DFT results

Task: estimate the r2SCAN+rVV10 result for LaIn2Bi3 in Cmmm.
Answer: perceptual lightness L* 85, a* (CIELAB colour) 1, b* value 1 and C*_ab 2

Q: What does r²SCAN give for D03 Fe3Si?
A: The perceptual lightness L* is 84, the a* (CIELAB colour) is -3, the b* value is 7 and the C*_ab is 8.

Task: estimate the r²SCAN result for hexagonal Ga2RhZr6 in P-62m.
Answer: perceptual lightness L* 78, a* (CIELAB colour) 0.00, b* value -1 and C*_ab 1

Q: What does r²SCAN give for Rb2AgHg in P21/m?
A: The perceptual lightness L* is 68, the a* (CIELAB colour) is 4, the b* value is -3 and the C*_ab is 5.

Q: What does r²SCAN give for rhombohedral C2NbTa in R-3m?
A: The perceptual lightness L* is 75, the a* (CIELAB colour) is 5, the b* value is 20 and the C*_ab is 21.

Task: estimate the r²SCAN result for cubic Ir4ScSr in F-43m.
Answer: perceptual lightness L* 88, a* (CIELAB colour) 2, b* value -2 and C*_ab 2

Q: What does r²SCAN give for orthorhombic IrNi2Zn in Pmm2?
A: The perceptual lightness L* is 83, the a* (CIELAB colour) is 1, the b* value is 3 and the C*_ab is 3.

Task: estimate the r²SCAN result for tetragonal Co2PdPtSi2 in P4mm.
Answer: perceptual lightness L* 75, a* (CIELAB colour) -2, b* value -2 and C*_ab 3

Q: What does r²SCAN give for orthorhombic IrNi4Zn3 in Pmma?
A: The perceptual lightness L* is 84, the a* (CIELAB colour) is 1, the b* value is 5 and the C*_ab is 5.

Q: What does r²SCAN give for cubic IrNi3 in Pm-3m?
A: The perceptual lightness L* is 86, the a* (CIELAB colour) is 3, the b* value is -1 and the C*_ab is 3.

Q: What does r²SCAN give for Sr3Ir4Ga2 in C2/m?
A: The perceptual lightness L* is 72, the a* (CIELAB colour) is 2, the b* value is -2 and the C*_ab is 2.

Task: estimate the r²SCAN result for Nb3Cr2Ru in P4/mmm.
Answer: perceptual lightness L* 82, a* (CIELAB colour) -1, b* value 1 and C*_ab 2

Task: estimate the r²SCAN result for orthorhombic MoTa6W5 in Immm.
Answer: perceptual lightness L* 75, a* (CIELAB colour) 4, b* value 0.00 and C*_ab 4

Q: What does r²SCAN give for Zr2Be2Cd in Cmmm?
A: The perceptual lightness L* is 77, the a* (CIELAB colour) is 0.00, the b* value is 0.00 and the C*_ab is 0.00.

Q: What does r²SCAN give for Ta2NiIr in P4/mmm?
A: The perceptual lightness L* is 83, the a* (CIELAB colour) is -3, the b* value is 3 and the C*_ab is 4.

Q: What does r²SCAN give for tetragonal Nb5S4 in I4/m?
A: The perceptual lightness L* is 77, the a* (CIELAB colour) is 2, the b* value is 1 and the C*_ab is 3.